We ran HSE06+D3(BJ) on ReW₃S₇Te [P3m1] (remark: doubtful) and found that its DOS near E_F (about ±0.4 eV) is 0.182 states/eV per atom, its spin polarization ratio near the Fermi energy is 44.26 % and its largest atomic spin magnetic moment is 0.632 μB.
We ran r2SCAN+rVV10 on Ta₂Sn₃Te₁₀ [P3̄m1] (+3% biaxial strain in the (0001) plane) and found that its DOS near E_F (about ±0.4 eV) is 0.509 states/eV per atom.
We ran PBEsol on Pt12Ni2Ru [I4/m] and found that its DOS near E_F (about ±0.4 eV) is 1.501 states/eV per atom, its spin polarization ratio near the Fermi energy is -9.05 % and its largest atomic spin magnetic moment is 0.559 μB.
When La₄Ni₆Au₂SiGe₇ [I4̄2m] (+2% biaxial strain in the (001) plane) is calculated with r2SCAN, the DOS near E_F (about ±0.4 eV) is 0.534 states/eV per atom and the avg. in-plane stress (+ = tension) is 3.102 GPa.